First-principles data

According to DFT (r2SCAN), MoCr2AlC2 in P63/mmc, #194 has a heat of formation of -0.12 eV atom⁻¹. At the r2SCAN+SOC level, Ag8CuSn3 in P3m1, #156 shows a heat of formation of 0.17 eV atom⁻¹.